CaMnB4 (Cmmm), (010) surface / r2SCAN meta-GGA / workfunction 3.10 eV
MoTcB4 (Pmmn), (012) surface / r2SCAN meta-GGA / workfunction 4.66 eV
LaIr3SiB (P-6m2), (11-22) surface / r2SCAN meta-GGA / workfunction 3.76 eV
Ba2CdTaO6 (Fm-3m), (100) surface / r2SCAN meta-GGA / workfunction 4.27 eV
CsCl-type rhodium aluminide, (211) surface / DFT (PBEsol) / workfunction 4.68 eV
Cs8AlO4 (Ibam), (100) surface / r2SCAN meta-GGA / workfunction 1.96 eV
HoRuGe (Pnma), (201) surface / r2SCAN meta-GGA / workfunction 3.65 eV
BiZr2O2 (I4/mmm), (001) surface / r2SCAN meta-GGA / workfunction 5.07 eV
Ti3ON (R-3), (01-15) surface / r2SCAN meta-GGA / workfunction 3.20 eV
Pd3PtZn4 (I4/mmm), (101) surface / r2SCAN meta-GGA / workfunction 4.40 eV
Sc5Ta2B13 (Cmcm), (111) surface / r2SCAN meta-GGA / workfunction 3.82 eV
Zr3O2 (Amm2), (010) surface / DFT (PBEsol) / workfunction 3.68 eV
Hf4Zr6Ir9AuGe2Sb8 (Cm), (010) surface / r²SCAN+rVV10 / workfunction 4.14 eV
Nb2CN (P63/mmc), (10-10) surface / r2SCAN meta-GGA / workfunction 3.48 eV
Ru3OsSi4 (R-3m), (10-14) surface / r2SCAN meta-GGA / workfunction 4.66 eV
Sc3C4 (P4/mnc), (101) surface / r2SCAN meta-GGA / workfunction 2.40 eV
Hf3C (Immm), (105) surface / r²SCAN+rVV10 / workfunction 3.32 eV
Ca3YO4 (C2/m), (100) surface / r2SCAN meta-GGA / workfunction 3.58 eV
Li2Pd2H3 (Cmmm), (021) surface / r2SCAN meta-GGA / workfunction 2.95 eV
AcSn3 (Pm-3m), (221) surface / DFT-LDA / workfunction 3.70 eV
Ni4SiB (P4/nbm), (112) surface, no spin / r2SCAN meta-GGA / workfunction 4.94 eV
Ba2MgNbO6 (Fm-3m), (210) surface / r2SCAN meta-GGA / workfunction 5.24 eV
Co3Be3SiB2 (P-62m), (10-10) surface, NM calculation / DFT (PBEsol) / workfunction 4.66 eV
DyPtAl (Pnma), (112) surface / r2SCAN meta-GGA / workfunction 3.86 eV
OsPtAl2 (P4/mmm), (001) surface / r2SCAN meta-GGA / workfunction 4.31 eV
WFe2Zn (Fm-3m), (210) surface / r2SCAN meta-GGA / workfunction 4.27 eV
HfZr2O (Pnna), (010) surface / r2SCAN meta-GGA / workfunction 4.13 eV
Ti4NbN5 (C2/m), (31-2) surface / r2SCAN meta-GGA / workfunction 2.83 eV
Nb3GaC (Cmcm), (010) surface / r2SCAN meta-GGA / workfunction 4.56 eV
Nb2CH2 (Fdd2), (010) surface / r2SCAN meta-GGA / workfunction 5.11 eV
Mo5Ru (P-3m1), (10-11) surface / r²SCAN+rVV10 / workfunction 4.18 eV
Li2Ag (P6/mmm), (10-11) surface / DFT (PBEsol) / workfunction 3.14 eV